Calculated properties

Crystal & Symmetry & Theory & Cell volume per atom [A^3/atom] \\
\hline
Sr2CdPAs & Cmc21 & r2SCAN meta-GGA & 28 \\
CsBr & P63/mmc & DFT (PBEsol) & 46 \\
CoPd3 & P63/mmc & MEAM (force field) & 14 \\
Hf2Ru & P4/mmm & PET-OMat-S (machine-learned potential) & 19 \\
Al4Se4TeS & Pmm2 & HSE06 hybrid DFT & 28 \\
Hf2ZrS3Se3 & R3 & DFT-LDA & 22 \\
InAlPSb & P3m1 & HSE06 hybrid DFT & 27 \\
Hf5Al & P-62m & rMS-RPBEl & 21 \\